AM05 gives A15 Cr3Ir a DOS near E_F (about ±0.2 eV) of 1.442 states/eV per atom.
DFT-PBEsol gives Ba2IrNiZn6 (R-3m) (-2% uniaxial strain along [1-100]) a DOS near E_F (about ±0.2 eV) of 0.443 states/eV per atom, an E(ε) − E(0) of 1.091 meV/atom and an axial stress under uniaxial loading (tensile positive) of -0.824 GPa.